Task: estimate the rev-vdW-DF2 result for an ordered monolayer of the carboxylic acid C7H6O2 (R-COOH → RCOO* + ½ H2, R = phenyl) on Mo(110) (clean surface) (areal density 4.09 nm⁻², 2-molecule supercell) (remark: not checked against measurements).
Answer: bare-surface work function Φ0 4.85 eV

Q: What does optB88-vdW on rev-vdW-DF2 geometries give for an ordered monolayer of the phosphonic acid C11H25O3P (R-PO(OH)2 → RPO3H* + ½ H2, R = undecyl) on Ru(0001) (clean surface) (areal density 3.97 nm⁻², 1-molecule supercell) (remark: not checked against measurements; noisy by about 0.05 eV)?
A: The bare-surface work function Φ0 is 5.32 eV.